Simulation summary

Calculations on monoclinic Li₂PbGeS₃Se in Cm, monoclinic ((010)-plane biaxial strain: -2%) with r2SCAN (remark: without LO-TO splitting) yield a highest zone-center phonon of 395 cm⁻¹.